DFT results

TASK gives Sn on In's site with added F near the interface of amorphous HfO2 on amorphous In2O3 (3.0 Å into the amorphous In2O3 from interface 1) (remark: one site in one model; the glass itself may hold the carrier; involves a charge at which the stack's own anions bond to each other; the same calculation in HSE06 missed its lab check) a transition level above valence band of amorphous In2O3 (+2/0) of 0.04 eV.